Calculated properties

amorphous Ga-Zn oxide (Ga:Zn = 1:1), O atom (of those within 4 Å) whose 1s level changes most at interstitial H (charge -1) by r2SCAN ΔSCF (remark: not checked against measurements; a learned potential made the glass; some sites aren't minima in HSE06; some sites include a lasting rearrangement of the glass; most sites probably have a lower form) -> scatter (1σ) of the core-level O 1s binding-energy shift (over 34 sites) 0.43 eV
amorphous multicomponent oxide with In, Ga and Zn cations in a mole ratio of 1:3:2, hydroxyl's O at interstitial H (charge -1; with two electrons trapped on metals) by r2SCAN ΔSCF (remark: a learned potential made the glass; some sites may ionize in a larger cell; some sites include a lasting rearrangement of the glass; most sites are probably less stable than at charge +1) -> scatter (1σ) of the core-level O 1s binding-energy shift (over 33 sites) 0.48 eV
amorphous InGaZnO$_4$ (a-InGaZnO$_4$), hydroxyl's O at interstitial H (charge +1) by LAK ΔSCF on r2SCAN geometries (remark: a learned potential made the glass; some sites aren't minima in HSE06; some sites include a lasting rearrangement of the glass) -> scatter (1σ) of the core-level O 1s binding-energy shift (over 66 sites) 0.44 eV